DFT results

SiI3N(CH3)2 adsorbed on Si-terminated ZrSi2(021) (axes c < a < b) / optB88-vdW//rev-vdW-DF2 (remark: the same calculation in rev-vdW-DF2 missed its lab check on binding energies; some starts fell apart, so it may be short-lived) / harmonic Gibbs free energy of adsorption at 10 Pa and 200 °C 0.30 eV / harmonic Gibbs free energy of adsorption at 10 Pa and 300 °C 0.59 eV / harmonic Gibbs free energy of adsorption at 10 Pa and 400 °C 0.87 eV
amorphous-phase Al2SiO5, reaction Al-O + HF → Al-F + H-O of one molecule with one Al-O bond, one typical site: 1.8 Å bond, attacked Al with 4 O neighbors, leaving O with 1 Si and 2 Al neighbors, angles to the bond 92° and 138° / PBE0-D3(BJ) on r2SCAN+rVV10 geometries (remark: a learned potential made the glass) / computed HOMO–LUMO gap at Γ of the initial molecule-free cell 6.51 eV / computed HOMO–LUMO gap of the reactant-complex cell at Γ 6.69 eV / computed transition-state band gap at Γ 6.59 eV / computed Γ-point electronic gap of the cell in the reaction's final state 6.42 eV
gaseous MoEtCl4⁺, rearranged, cation of: tetrachloro(ethyl)molybdenum / ωB97M-V//ωB97X-D3(BJ) / ground-state multiplicity 3
dissociative ionization of gas-phase MoO(OH) by electron impact to give Mo(OH)⁺ + O + 2e⁻ / PBE0-D3(BJ)//ωB97X-D3(BJ) (remark: not checked against measurements) / thermochemical threshold Eth(0 K) 13.97 eV